With r²SCAN+U, we obtain for Li2CuPtO4 (P2/m) a hull distance of 31 meV atom⁻¹, a crystallographic density Dx of 7.28 g/cm³ and a DFT+SOC formation energy of -1.360 eV per atom.
With DFT (r2SCAN), we obtain for MgAg7Zn5 (Imm2) a CIELAB lightness L* of 91, an a* value of 0.00, a CIE 1976 b* coordinate of 0.00 and a chroma (C*ab) of 0.00.
Calculations on C14H8N2 (P2_1/c) with r²SCAN+rVV10 shifted to the HSE06 gap yield a long-wavelength refractive index of 2.09, a clamped-ion dielectric permittivity ε(∞) of 4.38, a n(589 nm) of 2.30, a double refraction at long wavelengths of 0.806, a birefringence (λ = 589 nm) of 1.090 and an Abbe number of 5.4.
Calculations on CaCuAuSi2 (I-4m2) with DFT (r2SCAN) yield a volume-normalized absorption cross section of a small nanosphere in water (400–700 nm) of 17 μm²/μm³ and a volume-normalized absorption cross section of a small nanosphere in water (700–1350 nm) of 9.6 μm²/μm³.
Calculations on Hf3Cu4 (I4/mmm) with DFT (r2SCAN) yield an unscreened intraband plasma energy of 3.92 eV, a smallest eigenvalue of the unscreened plasma frequency tensor of 2.25 eV, a first (lowest) plasmon energy of 15.70 eV, a solar-weighted absorptance of an optically thick sample of 46 %, a T_vis of a 10 nm film of 20 % and a width of the hyperbolic region of 0.00 eV.
Calculations on ZrVPt6 (P4/mmm) with DFT (r2SCAN) yield an electric field gradient Vzz at V of 0.58 ×10²¹ V/m², a ηQ(V) of 0.00, a magnitude of CQ(V) of 0.731 MHz and a maximum vanadium nuclear quadrupole resonance (NQR) frequency of 0.157 MHz.
With DFT (r2SCAN), we obtain for Cr2Pd9Au (P4/mmm) a modulus of the Cr atomic spin moment with SO coupling of 3.33 μ_B.
With r²SCAN+U, we obtain for Na2Fe(AsO4)(CO3) (P2_1/m) a mean Na Bader volume of 8.8 Å³, a mean Fe Bader volume of 8.0 Å³, a mean C Bader volume of 3.4 Å³, a mean As Bader volume of 7.7 Å³ and a mean O Bader volume of 16.7 Å³.